Calculated properties

triclinic Ac₅C₂Br₉ (P1̄, No. 2) was studied in r²SCAN, where its formation energy equals -1.9 eV/atom.
Within r²SCAN+rVV10, tetragonal ScZrBi (I4/mmm, No. 139) is found to have a net magnetic moment of 0.0 μB/atom.